Relaxed structures from a DFT study of a neutral Sn atom on Si's site in Br-covered Si(001)-2×1

They can include metastable forms and reference structures, such as a clean host or a free molecule. Learned potentials proposed many of the starting structures, and made any amorphous part.

A slab (Br16H32Si223Sn), relaxed in r2SCAN+rVV10 with the first 64 atoms held:
272
Lattice="15.3748 0 0 0 15.3748 0 0 0 32.5" pbc="T T F"
H 1.133 1.922 6
H 2.711 1.922 6
H 4.977 1.922 6
H 6.554 1.922 6
H 8.82 1.922 6
H 10.398 1.922 6
H 12.664 1.922 6
H 14.242 1.922 6
H 1.133 5.766 6
H 2.711 5.766 6
H 4.977 5.766 6
H 6.554 5.766 6
H 8.82 5.766 6
H 10.398 5.766 6
H 12.664 5.766 6
H 14.242 5.766 6
H 1.133 9.609 6
H 2.711 9.609 6
H 4.977 9.609 6
H 6.554 9.609 6
H 8.82 9.609 6
H 10.398 9.609 6
H 12.664 9.609 6
H 14.242 9.609 6
H 1.133 13.453 6
H 2.711 13.453 6
H 4.977 13.453 6
H 6.554 13.453 6
H 8.82 13.453 6
H 10.398 13.453 6
H 12.664 13.453 6
H 14.242 13.453 6
Si 0 1.922 6.968
Si 3.844 1.922 6.968
Si 7.687 1.922 6.968
Si 11.531 1.922 6.968
Si 0 5.766 6.968
Si 3.844 5.766 6.968
Si 7.687 5.766 6.968
Si 11.531 5.766 6.968
Si 0 9.609 6.968
Si 3.844 9.609 6.968
Si 7.687 9.609 6.968
Si 11.531 9.609 6.968
Si 0 13.453 6.968
Si 3.844 13.453 6.968
Si 7.687 13.453 6.968
Si 11.531 13.453 6.968
Si 0 0 8.327
Si 3.844 0 8.327
Si 7.687 0 8.327
Si 11.531 0 8.327
Si 0 3.844 8.327
Si 3.844 3.844 8.327
Si 7.687 3.844 8.327
Si 11.531 3.844 8.327
Si 0 7.687 8.327
Si 3.844 7.687 8.327
Si 7.687 7.687 8.327
Si 11.531 7.687 8.327
Si 0 11.531 8.327
Si 3.844 11.531 8.327
Si 7.687 11.531 8.327
Si 11.531 11.531 8.327
Si 5.766 -0.001 9.688
Si 9.609 -0.001 9.682
Si 1.921 3.843 9.681
Si 5.766 3.843 9.689
Si 9.609 3.843 9.683
Si 13.454 3.843 9.687
Si 1.921 7.688 9.681
Si 5.765 7.688 9.688
Si 9.609 7.688 9.683
Si 13.454 7.688 9.687
Si 1.92 11.535 9.679
Si 5.766 11.532 9.688
Si 9.609 11.532 9.683
Si 13.455 11.535 9.685
Si 1.92 15.37 9.679
Si 13.455 15.371 9.685
Si 1.916 1.916 11.03
Si 5.765 1.921 11.05
Si 9.609 1.921 11.039
Si 13.459 1.916 11.042
Si 1.92 5.766 11.038
Si 5.764 5.766 11.05
Si 9.61 5.766 11.039
Si 13.455 5.765 11.048
Si 1.916 9.615 11.031
Si 5.766 9.611 11.05
Si 9.609 9.611 11.039
Si 13.459 9.615 11.042
Si 1.922 13.453 11.041
Si 9.609 13.453 11.042
Si 5.766 13.453 11.052
Si 13.453 13.453 11.052
Si 0.007 1.919 12.403
Si 3.827 1.91 12.39
Si 7.694 1.922 12.406
Si 11.534 1.911 12.39
Si 0.007 5.765 12.406
Si 3.835 5.766 12.402
Si 7.694 5.766 12.403
Si 11.528 5.766 12.402
Si 0.007 9.611 12.404
Si 3.828 9.622 12.39
Si 7.694 9.609 12.406
Si 11.534 9.621 12.391
Si 0.007 13.452 12.406
Si 3.838 13.453 12.407
Si 7.694 13.453 12.408
Si 11.525 13.453 12.407
Si 3.817 3.827 13.742
Si 11.537 3.828 13.743
Si 3.817 7.705 13.742
Si 11.537 7.704 13.743
Si 0.011 -0.001 13.767
Si 3.833 0 13.767
Si 7.697 0 13.769
Si 11.522 0 13.766
Si 0.011 3.841 13.764
Si 7.697 3.846 13.765
Si 0.011 7.689 13.765
Si 7.697 7.685 13.765
Si 0.01 11.531 13.767
Si 3.833 11.532 13.767
Si 7.697 11.53 13.769
Si 11.522 11.531 13.767
Si 1.922 -0.001 15.149
Si 5.765 0.001 15.109
Si 9.61 0.001 15.149
Si 13.454 -0.001 15.107
Si 1.921 3.842 15.147
Si 5.742 3.821 15.074
Si 9.633 3.823 15.117
Si 13.455 3.841 15.104
Si 1.921 7.689 15.148
Si 5.742 7.71 15.074
Si 9.633 7.708 15.118
Si 13.456 7.69 15.105
Si 1.922 11.532 15.15
Si 5.765 11.53 15.109
Si 9.61 11.53 15.15
Si 13.454 11.532 15.107
Si 5.625 5.766 16.357
Si 9.747 5.766 16.42
Si 1.921 1.921 16.519
Si 5.763 1.923 16.464
Si 9.611 1.923 16.521
Si 13.454 1.921 16.459
Si 1.904 5.766 16.519
Si 13.475 5.765 16.457
Si 1.921 9.61 16.519
Si 5.764 9.609 16.464
Si 9.611 9.609 16.522
Si 13.454 9.61 16.459
Si 1.922 13.453 16.52
Si 5.766 13.453 16.462
Si 9.61 13.453 16.519
Si 13.454 13.453 16.46
Si 11.564 1.919 17.85
Si 11.602 5.765 17.849
Si 11.564 9.612 17.85
Si 11.563 13.453 17.85
Si 3.873 1.919 17.853
Si 7.656 1.884 17.856
Si 15.344 1.921 17.851
Si 3.84 5.765 17.851
Sn 7.655 5.766 17.855
Si 15.345 5.765 17.853
Si 3.873 9.612 17.853
Si 7.656 9.648 17.856
Si 15.344 9.61 17.851
Si 3.875 13.453 17.852
Si 7.658 13.453 17.852
Si 15.344 13.453 17.851
Si 15.329 -0.001 19.214
Si 3.892 3.84 19.213
Si 11.576 3.84 19.209
Si 15.33 3.842 19.213
Si 3.892 7.691 19.213
Si 11.576 7.691 19.209
Si 15.33 7.689 19.213
Si 3.889 11.533 19.215
Si 11.576 11.532 19.212
Si 15.329 11.532 19.213
Si 7.643 11.552 19.22
Si 3.889 15.373 19.215
Si 7.642 15.355 19.22
Si 11.576 15.373 19.212
Si 7.64 3.704 19.319
Si 7.639 7.828 19.319
Si 1.922 -0.001 20.48
Si 1.924 3.841 20.479
Si 9.631 3.818 20.513
Si 1.924 7.69 20.479
Si 9.631 7.712 20.513
Si 1.921 11.533 20.48
Si 9.613 11.534 20.485
Si 9.613 15.372 20.484
Si 13.451 -0.001 20.664
Si 5.743 3.817 20.703
Si 13.451 3.841 20.663
Si 5.743 7.714 20.703
Si 13.451 7.689 20.663
Si 5.763 11.534 20.671
Si 13.451 11.532 20.664
Si 5.763 15.372 20.671
Si 1.925 1.919 21.81
Si 9.632 1.903 21.837
Si 1.923 5.766 21.805
Si 9.608 5.765 21.81
Si 1.925 9.612 21.809
Si 9.632 9.628 21.837
Si 1.919 13.453 21.811
Si 9.614 13.453 21.816
Si 5.75 1.903 22.091
Si 13.453 1.92 22.06
Si 5.768 5.766 22.065
Si 13.451 5.765 22.055
Si 5.75 9.628 22.091
Si 13.453 9.611 22.06
Si 5.761 13.453 22.069
Si 13.446 13.453 22.058
Si 0.097 1.921 23.295
Si 3.735 1.909 23.321
Si 7.787 1.917 23.307
Si 11.45 1.91 23.326
Si 0.095 5.765 23.293
Si 3.746 5.765 23.301
Si 7.786 5.766 23.304
Si 11.435 5.765 23.301
Si 0.097 9.61 23.295
Si 3.735 9.622 23.32
Si 7.787 9.615 23.307
Si 11.45 9.622 23.326
Si 0.088 13.453 23.295
Si 3.74 13.453 23.309
Si 7.785 13.453 23.305
Si 11.436 13.453 23.312
Si 0.712 3.844 24.506
Si 3.123 3.844 24.513
Si 8.405 3.842 24.512
Si 10.818 3.842 24.515
Si 0.711 7.687 24.506
Si 3.124 7.687 24.513
Si 8.406 7.69 24.512
Si 10.819 7.689 24.515
Si 0.701 11.534 24.511
Si 3.108 11.539 24.526
Si 8.405 11.534 24.52
Si 10.82 11.537 24.534
Si 0.7 15.372 24.512
Si 3.109 15.367 24.527
Si 8.405 15.373 24.521
Si 10.82 15.369 24.535
Br 15.32 0.001 26.6
Br 7.664 3.842 26.606
Br 11.543 3.846 26.614
Br 15.346 3.842 26.599
Br 3.855 3.854 26.61
Br 3.855 7.679 26.61
Br 7.67 7.687 26.608
Br 11.548 7.684 26.613
Br 15.345 7.689 26.6
Br 3.836 11.543 26.624
Br 7.653 11.533 26.61
Br 11.531 11.543 26.638
Br 15.323 11.529 26.6
Br 3.841 15.362 26.623
Br 7.651 15.369 26.61
Br 11.536 15.363 26.637

A slab (Br16H32Si223Sn), relaxed in r2SCAN+rVV10 with the first 64 atoms held:
272
Lattice="15.3748 0 0 0 15.3748 0 0 0 32.5" pbc="T T F"
H 1.133 1.922 6
H 2.711 1.922 6
H 4.977 1.922 6
H 6.554 1.922 6
H 8.82 1.922 6
H 10.398 1.922 6
H 12.664 1.922 6
H 14.242 1.922 6
H 1.133 5.766 6
H 2.711 5.766 6
H 4.977 5.766 6
H 6.554 5.766 6
H 8.82 5.766 6
H 10.398 5.766 6
H 12.664 5.766 6
H 14.242 5.766 6
H 1.133 9.609 6
H 2.711 9.609 6
H 4.977 9.609 6
H 6.554 9.609 6
H 8.82 9.609 6
H 10.398 9.609 6
H 12.664 9.609 6
H 14.242 9.609 6
H 1.133 13.453 6
H 2.711 13.453 6
H 4.977 13.453 6
H 6.554 13.453 6
H 8.82 13.453 6
H 10.398 13.453 6
H 12.664 13.453 6
H 14.242 13.453 6
Si 0 1.922 6.968
Si 3.844 1.922 6.968
Si 7.687 1.922 6.968
Si 11.531 1.922 6.968
Si 0 5.766 6.968
Si 3.844 5.766 6.968
Si 7.687 5.766 6.968
Si 11.531 5.766 6.968
Si 0 9.609 6.968
Si 3.844 9.609 6.968
Si 7.687 9.609 6.968
Si 11.531 9.609 6.968
Si 0 13.453 6.968
Si 3.844 13.453 6.968
Si 7.687 13.453 6.968
Si 11.531 13.453 6.968
Si 0 0 8.327
Si 3.844 0 8.327
Si 7.687 0 8.327
Si 11.531 0 8.327
Si 0 3.844 8.327
Si 3.844 3.844 8.327
Si 7.687 3.844 8.327
Si 11.531 3.844 8.327
Si 0 7.687 8.327
Si 3.844 7.687 8.327
Si 7.687 7.687 8.327
Si 11.531 7.687 8.327
Si 0 11.531 8.327
Si 3.844 11.531 8.327
Si 7.687 11.531 8.327
Si 11.531 11.531 8.327
Si 1.922 0 9.684
Si 5.765 0 9.69
Si 9.61 0 9.684
Si 13.453 0 9.69
Si 1.922 3.844 9.685
Si 5.757 3.83 9.678
Si 9.618 3.83 9.672
Si 13.453 3.844 9.691
Si 1.922 7.687 9.686
Si 5.767 7.688 9.69
Si 9.608 7.688 9.684
Si 13.453 7.687 9.692
Si 1.922 11.531 9.685
Si 5.757 11.545 9.678
Si 9.618 11.545 9.672
Si 13.453 11.53 9.691
Si 1.921 1.922 11.043
Si 9.61 1.918 11.045
Si 5.746 5.746 11.029
Si 9.629 5.746 11.018
Si 1.922 5.765 11.045
Si 1.921 9.609 11.045
Si 5.746 9.629 11.029
Si 9.629 9.63 11.018
Si 1.921 13.453 11.043
Si 9.61 13.456 11.045
Si 5.765 1.919 11.056
Si 13.453 1.921 11.053
Si 13.453 5.765 11.056
Si 13.452 9.609 11.056
Si 5.765 13.456 11.056
Si 13.453 13.453 11.053
Si 7.694 5.631 12.317
Si 7.693 9.744 12.317
Si 0.006 1.921 12.41
Si 3.836 1.921 12.41
Si 7.694 1.901 12.413
Si 11.526 1.921 12.41
Si 0.006 5.766 12.412
Si 3.836 5.764 12.414
Si 11.525 5.764 12.415
Si 0.006 9.609 12.412
Si 3.836 9.612 12.414
Si 11.525 9.611 12.415
Si 0.006 13.452 12.41
Si 3.836 13.454 12.41
Si 7.694 13.473 12.413
Si 11.526 13.454 12.41
Si 0.01 -0.001 13.772
Si 3.833 0.001 13.773
Si 7.697 0 13.779
Si 11.522 0 13.773
Si 0.01 3.843 13.772
Si 3.831 3.842 13.773
Si 7.697 3.807 13.774
Si 11.524 3.842 13.773
Si 0.01 7.687 13.774
Si 3.794 7.688 13.777
Sn 7.7 7.687 13.785
Si 11.559 7.688 13.779
Si 0.01 11.531 13.773
Si 3.831 11.534 13.773
Si 11.524 11.534 13.774
Si 7.697 11.568 13.774
Si 5.763 0 15.116
Si 13.454 0 15.114
Si 5.762 3.845 15.113
Si 13.455 3.843 15.115
Si 13.473 7.687 15.12
Si 5.762 11.53 15.113
Si 13.455 11.532 15.115
Si 1.921 0 15.155
Si 9.612 0 15.157
Si 1.92 3.843 15.157
Si 9.613 3.845 15.155
Si 1.901 7.688 15.161
Si 5.623 7.688 15.22
Si 1.92 11.532 15.157
Si 9.613 11.53 15.155
Si 9.752 7.688 15.266
Si 1.921 1.921 16.526
Si 5.763 1.923 16.468
Si 9.612 1.923 16.527
Si 13.454 1.921 16.467
Si 5.74 5.744 16.503
Si 1.92 5.762 16.53
Si 13.456 5.762 16.471
Si 1.92 9.613 16.53
Si 5.74 9.632 16.503
Si 13.456 9.612 16.472
Si 1.921 13.454 16.526
Si 5.763 13.452 16.468
Si 9.611 13.452 16.527
Si 13.454 13.454 16.467
Si 9.636 5.742 16.564
Si 9.636 9.633 16.564
Si 3.872 1.921 17.86
Si 7.656 1.923 17.856
Si 11.565 1.921 17.86
Si 15.344 1.921 17.859
Si 3.857 5.748 17.886
Si 11.582 5.747 17.886
Si 7.656 5.767 17.861
Si 15.344 5.762 17.863
Si 3.857 9.627 17.886
Si 7.656 9.608 17.861
Si 11.582 9.627 17.886
Si 15.344 9.613 17.863
Si 3.872 13.453 17.86
Si 7.656 13.452 17.856
Si 11.565 13.453 17.86
Si 15.344 13.454 17.859
Si 3.887 0 19.22
Si 7.642 0 19.216
Si 11.578 0 19.22
Si 15.329 0 19.22
Si 3.877 3.83 19.239
Si 7.642 3.843 19.219
Si 11.589 3.83 19.239
Si 15.329 3.84 19.224
Si 3.885 7.687 19.225
Si 7.642 7.688 19.222
Si 11.582 7.687 19.225
Si 15.33 7.687 19.22
Si 3.877 11.545 19.239
Si 7.642 11.532 19.22
Si 11.589 11.545 19.239
Si 15.329 11.535 19.224
Si 1.92 0 20.488
Si 9.609 0 20.483
Si 1.913 3.835 20.501
Si 9.61 3.841 20.486
Si 1.919 7.687 20.49
Si 9.611 7.687 20.485
Si 1.913 11.54 20.5
Si 9.61 11.534 20.486
Si 5.765 0 20.669
Si 13.455 0 20.673
Si 5.766 3.841 20.672
Si 13.462 3.835 20.685
Si 5.764 7.688 20.671
Si 13.457 7.687 20.675
Si 5.766 11.534 20.672
Si 13.462 11.539 20.685
Si 1.917 1.915 21.826
Si 9.608 1.919 21.814
Si 1.919 5.765 21.818
Si 9.61 5.764 21.812
Si 1.919 9.61 21.818
Si 9.61 9.61 21.812
Si 1.916 13.46 21.826
Si 9.608 13.455 21.814
Si 5.766 1.92 22.066
Si 13.458 1.915 22.076
Si 5.766 5.765 22.064
Si 13.456 5.765 22.069
Si 5.765 9.61 22.064
Si 13.456 9.61 22.069
Si 5.767 13.455 22.066
Si 13.458 13.459 22.076
Si 0.097 1.915 23.321
Si 3.748 1.919 23.308
Si 7.784 1.92 23.306
Si 11.434 1.92 23.305
Si 0.097 5.765 23.312
Si 3.748 5.765 23.304
Si 7.784 5.766 23.302
Si 11.435 5.765 23.303
Si 0.097 9.609 23.311
Si 3.747 9.61 23.305
Si 7.784 9.61 23.302
Si 11.435 9.61 23.302
Si 0.097 13.459 23.322
Si 3.749 13.455 23.307
Si 7.784 13.455 23.306
Si 11.434 13.454 23.304
Si 0.722 0 24.537
Si 3.134 0 24.524
Si 8.404 0 24.519
Si 10.816 0 24.517
Si 0.718 3.843 24.52
Si 3.13 3.843 24.516
Si 8.403 3.844 24.513
Si 10.814 3.843 24.513
Si 0.717 7.687 24.52
Si 3.13 7.687 24.515
Si 8.405 7.688 24.512
Si 10.816 7.687 24.512
Si 0.718 11.531 24.52
Si 3.129 11.531 24.516
Si 8.403 11.531 24.513
Si 10.816 11.532 24.513
Br 7.669 -0.001 26.615
Br 11.562 0 26.609
Br 15.366 0.001 26.634
Br 7.664 3.842 26.607
Br 11.552 3.841 26.608
Br 15.361 3.843 26.617
Br 3.868 3.851 26.611
Br 3.869 7.682 26.61
Br 7.671 7.688 26.608
Br 11.556 7.688 26.606
Br 15.359 7.69 26.617
Br 3.867 11.538 26.611
Br 7.667 11.527 26.609
Br 11.553 11.531 26.608
Br 15.361 11.527 26.617
Br 3.882 15.367 26.615
